Computed values

Task: estimate the HSE06 ΔSCF on r2SCAN+rVV10 geometries result for an F atom (bonded to C, and to Al of the surface) of intact adsorbed CHF3 on Al2O3(0001) (α phase, clean surface) (coverage 0.73 per nm²) (remark: not checked against measurements).
Answer: F 1s core-level shift with respect to C-bound F in gaseous CHF3 -0.45 eV

Q: What does PBEsol ΔSCF on r2SCAN+rVV10 geometries give for an F atom (bonded to Si of the surface; accepting an H bond from N) of reacted XeF2 (split into Xe (with no bond to the surface), F (with no bond to the surface) and F (on Si)) on β-Si3N4 (0001) facet functionalized with NH2 at 6.0/nm² and NH at 6.0/nm² (coverage 0.67 per nm²) (remark: not checked against measurements; other products may be lower)?
A: The F 1s core-level shift with respect to Xe-bound F in gaseous XeF2 is -1.84 eV.

Q: What does PBEsol ΔSCF on r2SCAN geometries give for the arsenic-fluorine pair (As_Si–F_O) in α-quartz SiO2 in P3_221 (charge -2, atom: F with 1 Si at 1.74 Å, part of the defect) (remark: such values missed their lab check, which had only other elements)?
A: The F 1s XPS chemical shift vs. F on the O site (q = +1) is -7.49 eV.

Q: What does RPBE ΔSCF on r2SCAN+rVV10 geometries give for an F atom (in F4Mo; bonded to Mo, and to Ti of the surface; one of 2 alike) of reacted MoF6 (split into F4Mo (on Si and Ti) and 2 × F (on Ti)) on bare C54-TiSi2(001) (coverage 0.64 per nm²) (remark: not checked against measurements; the thin slab distorts; the surface is metastable, as it has a lower form; other products may be lower)?
A: The ΔBE(F 1s) vs. F bonded to Mo in MoF6(g) (adsorbate-free surface work function Φ added) is -4.43 eV.

Task: estimate the PBEsol ΔSCF on r2SCAN geometries result for the fluorine-fluorine pair (F_O–F_i) in bixbyite In2O3 (charge 0, atom: F with 3 In at 2.11 to 2.27 Å, 1 F at 2.38 Å and 2 O at 2.63 to 2.70 Å, part of the defect) (remark: such values missed their lab check, which had only other elements).
Answer: F 1s XPS chemical shift vs. F on the O site (q = +1) -0.69 eV

Task: estimate the PBEsol ΔSCF on r2SCAN+rVV10 geometries result for an F atom (in F5Mo; bonded to Mo; one of 2 alike) of the adsorbed product of the step O-H* + MoF6 → O-MoF5* + HF on HfO2(-111) (monoclinic, hydroxylated, 2.3 terminal OH nm⁻² + 2.3 bridging OH nm⁻²) (coverage 0.76 per nm²) (remark: not checked against measurements; the product may have lower forms).
Answer: F 1s core-level shift with respect to Mo-bound F in gaseous MoF6 -3.30 eV

Task: estimate the PBEsol ΔSCF on r2SCAN+rVV10 geometries result for an F atom (bonded to N; one of 3 alike) of intact adsorbed NF3 on clean TiN(100) (coverage 0.86 per nm²) (remark: not checked against measurements; at best metastable, as a reacted form is lower).
Answer: ΔBE(F 1s) vs. F bonded to N in NF3(g) (adsorbate-free surface work function Φ added) -5.03 eV

Task: estimate the PBEsol ΔSCF on r2SCAN geometries result for B on Si's site next to F on C's site in 4H-SiC in P63mc (4H polytype, charge +2, on the Si site with 4 C at 1.88 to 1.89 Å and the C site with 4 Si at 1.88 to 1.90 Å, atom: F with 3 Si at 1.93 to 2.33 Å, part of the defect) (remark: such values missed their lab check, which had only other elements).
Answer: F 1s XPS chemical shift vs. F on the C site (q = +1) 0.49 eV

Task: estimate the PBEsol ΔSCF on r2SCAN+rVV10 geometries result for an F atom (bonded to 2 Cu of the surface; one of 3 alike) of reacted SF6 (split into F3S (with no bond to the surface) and 3 × F (on Cu)) on adsorbate-free Cu(111) (coverage 1.14 per nm²) (remark: not checked against measurements; other products may be lower).
Answer: ΔBE(F 1s) vs. F bonded to S in SF6(g) (adsorbate-free surface work function Φ added) -6.62 eV

Q: What does r2SCAN ΔSCF on r2SCAN+rVV10 geometries give for an F atom (in C5H3F6O2; bonded to C; one of 6 alike) of reacted hexafluoroacetylacetone (enol) (turned into C5H3F6O2 (with H from the slab, on Si)) on Si(111):H with a single H on every topmost Si atom (coverage 0.87 per nm²) (remark: not checked against measurements; other products may be lower)?
A: The chemical shift ΔEb of the F 1s photoelectron line against C-bonded F (1.34 Å from its heavy-atom neighbour) in hexafluoroacetylacetone vapour is -1.73 eV, the initial-state part of the F 1s shift (relative to F bonded to C in gaseous Hhfac, 1.34 Å from its heavy neighbour) is -0.81 eV and the final-state (screening) part of the F 1s shift (relative to F bonded to C in gaseous Hhfac, 1.34 Å from its heavy neighbour) is -0.92 eV.

Q: What does PBEsol ΔSCF on r2SCAN geometries give for F on O's site next to Si on Zr's site in monoclinic ZrO2 in P21/c (charge +1, on the O site with 3 Zr at 2.05 to 2.16 Å, atom: F with 2 Zr at 2.15 to 2.24 Å, 3 O at 2.57 to 2.75 Å and 1 Si at 2.59 Å, part of the defect) (remark: such values missed their lab check, which had only other elements)?
A: The F 1s XPS chemical shift vs. F on the O site (q = +1) is -1.04 eV.

Q: What does r2SCAN ΔSCF on r2SCAN+rVV10 geometries give for an F atom (bonded to C; one of 2 alike) of intact adsorbed CF2 on adsorbate-free Ir(111) (coverage 0.98 per nm²) (remark: not checked against measurements)?
A: The ΔBE(F 1s) vs. F bonded to C in CF2(g) (adsorbate-free surface work function Φ added) is -4.61 eV, the F 1s initial-state shift vs. C-bound F in CF2(g), adsorbate-free surface work function added is -1.00 eV and the final-state relaxation contribution to the F 1s chemical shift from fluorine bonded to carbon in the free CF2 molecule, vacuum-referenced by adding the adsorbate-free surface's work function is -3.61 eV.

Q: What does r2SCAN ΔSCF on r2SCAN+rVV10 geometries give for an F atom (in F5Mo; bonded to Mo, and to Ti of the surface; one of 2 alike) of reacted MoF6 (split into F5Mo (on O and Ti) and F (on Ti)) on clean (101)-oriented anatase-type TiO2 surface (coverage 0.86 per nm²) (remark: not checked against measurements; other products may be lower)?
A: The F 1s core-level shift with respect to Mo-bound F in gaseous MoF6 is -2.29 eV, the initial-state term of ΔEB(F 1s) relative to F attached to Mo in MoF6 gas is -1.08 eV and the final-state contribution to the F 1s core-level shift relative to F bonded to Mo in gas-phase MoF6 is -1.21 eV.

Task: estimate the r2SCAN ΔSCF on r2SCAN+rVV10 geometries result for an F atom (bonded to N; one of 3 alike) of intact adsorbed NF3 on adsorbate-free Ru(0001) (coverage 0.99 per nm²) (remark: not checked against measurements; at best metastable, as a reacted form is lower).
Answer: ΔBE(F 1s) vs. F bonded to N in NF3(g) (adsorbate-free surface work function Φ added) -4.24 eV, F 1s initial-state shift vs. N-bound F in NF3(g), adsorbate-free surface work function added 0.28 eV and final-state relaxation contribution to the F 1s chemical shift from fluorine bonded to nitrogen in the free NF3 molecule, vacuum-referenced by adding the adsorbate-free surface's work function -4.52 eV

Task: estimate the PBEsol ΔSCF on r2SCAN+rVV10 geometries result for an F atom (bonded to Si of the surface) of reacted CF (split into C (on Si) and F (on Si)) on bare CoSi2(111) slab whose topmost trilayer is Si–Co–Si (coverage 0.91 per nm²) (remark: not checked against measurements; other products may be lower).
Answer: ΔBE(F 1s) vs. F bonded to H in HF(g) (adsorbate-free surface work function Φ added) -4.14 eV

Task: estimate the r2SCAN ΔSCF result for the fluorine-hydrogen pair (F_O–H_i) in monoclinic HfZrO4 in Pc (polar orthorhombic phase, Hf and Zr in alternate (001) planes, charge -2, on the O site with 2 Zr at 2.04 to 2.16 Å and 1 Hf at 2.13 Å, atom: F with 1 Hf at 2.18 Å, 2 Zr at 2.24 to 2.33 Å and 5 O at 2.52 to 2.72 Å, part of the defect) (remark: such values missed their lab check, which had only other elements).
Answer: F 1s XPS chemical shift vs. F on the O site (q = +1) -0.85 eV, initial-state contribution to the F 1s core-level shift relative to substitutional F on the O site in charge state +1 -0.77 eV and final-state contribution to the F 1s core-level shift relative to F on the O site in charge state +1 -0.08 eV

Task: estimate the PBEsol ΔSCF on r2SCAN geometries result for the fluorine-fluorine pair (F_i–F_i) in Ge-I (at the measured lattice, charge 0, atom: F with 2 Ge at 1.94 to 2.15 Å and 1 F at 2.31 Å, part of the defect) (remark: such values missed their lab check, which had only other elements; one k-point can split like atoms by about 0.3 eV).
Answer: F 1s XPS chemical shift vs. interstitial F (q = -1) 2.06 eV

Task: estimate the RPBE ΔSCF on r2SCAN+rVV10 geometries result for an F atom (in F5Mo; bonded to Mo) of the adsorbed product of the step MoF6 → MoF5* + F* on adsorbate-free W(110) (coverage 0.88 per nm²) (remark: not checked against measurements; the product may have lower forms).
Answer: ΔBE(F 1s) vs. F bonded to Mo in MoF6(g) (adsorbate-free surface work function Φ added) -5.55 eV

Task: estimate the PBEsol ΔSCF on r2SCAN+rVV10 geometries result for an F atom (in F3S; bonded to S; one of 3 alike) of reacted SF6 (split into F3S (on Rh) and 3 × F (on Rh)) on adsorbate-free Rh(111) (coverage 1.01 per nm²) (remark: not checked against measurements; other products may be lower).
Answer: ΔBE(F 1s) vs. F bonded to S in SF6(g) (adsorbate-free surface work function Φ added) -3.69 eV

Q: What does r2SCAN ΔSCF give for the fluorine-phosphorus pair (F_O–P_Si) in orthorhombic Si2N2O in Cmc2_1 (charge 0, atom: F with 1 Si at 1.59 Å, part of the defect) (remark: such values missed their lab check, which had only other elements)?
A: The F 1s XPS chemical shift vs. F on the O site (q = +1) is -3.10 eV, the initial-state contribution to the F 1s core-level shift relative to substitutional F on the O site in charge state +1 is -3.43 eV and the final-state contribution to the F 1s core-level shift relative to F on the O site in charge state +1 is 0.33 eV.

Task: estimate the RPBE ΔSCF on r2SCAN+rVV10 geometries result for an F atom (in F4W; bonded to W, and to Ru of the surface) of reacted WF6 (split into F4W (on Al and Ru) and 2 × F (on Al and Ru)) on bare RuAl(110) (coverage 1.00 per nm²) (remark: not checked against measurements; other products may be lower).
Answer: ΔBE(F 1s) vs. F bonded to W in WF6(g) (adsorbate-free surface work function Φ added) -3.83 eV

Q: What does HSE06 ΔSCF on r2SCAN geometries give for the fluorine-lithium pair (F_O–Li_Zn) in monoclinic InGaZnO4 in P2/m (Ga and Zn ordered in rows, charge 0, on the O site with 1 Zn at 1.98 Å and 3 In at 2.15 to 2.17 Å, atom: F with 1 Li at 2.10 Å and 3 In at 2.27 to 2.29 Å, part of the defect) (remark: such values missed their lab check, which had only other elements)?
A: The F 1s XPS chemical shift vs. F on the O site (q = +1) is -0.57 eV.

Q: What does r2SCAN ΔSCF on r2SCAN+rVV10 geometries give for an F atom (bonded to Mo; F-Mo 1.84 Å; one of 2 alike) of intact adsorbed MoF6 on Mo(110), with half a layer of O in threefold hollows (2×1) (coverage 0.89 per nm²) (remark: not checked against measurements; partly dissociated, with a bond stretched by over 18%; at best metastable, as a reacted form is lower; a bond of the surface opens)?
A: The ΔBE(F 1s) vs. F bonded to Mo in MoF6(g) (adsorbate-free surface work function Φ added) is -4.47 eV, the F 1s initial-state shift vs. Mo-bound F in MoF6(g), adsorbate-free surface work function added is -1.88 eV and the final-state relaxation contribution to the F 1s chemical shift from fluorine bonded to molybdenum in the free MoF6 molecule, vacuum-referenced by adding the adsorbate-free surface's work function is -2.59 eV.

Q: What does r2SCAN ΔSCF give for the fluorine-zinc pair (F_O–Zn_Sn) in rutile SnO2 (charge -1, atom: F with 2 Sn at 2.10 to 2.13 Å, 1 Zn at 2.37 Å and 1 O at 2.67 Å, part of the defect) (remark: such values missed their lab check, which had only other elements)?
A: The F 1s XPS chemical shift vs. F on the O site (q = +1) is -1.30 eV, the initial-state contribution to the F 1s core-level shift relative to substitutional F on the O site in charge state +1 is -1.39 eV and the final-state contribution to the F 1s core-level shift relative to F on the O site in charge state +1 is 0.09 eV.

Task: estimate the HSE06 ΔSCF on r2SCAN+rVV10 geometries result for an F atom (in F4W; bonded to W; F-W 1.83 Å) of reacted WF6 (split into F4W (on Al and N) and 2 × F (on Al)) on clean AlN(10-10) (coverage 1.08 per nm²) (remark: not checked against measurements; other products may be lower).
Answer: F 1s core-level shift with respect to W-bound F in gaseous WF6 -4.14 eV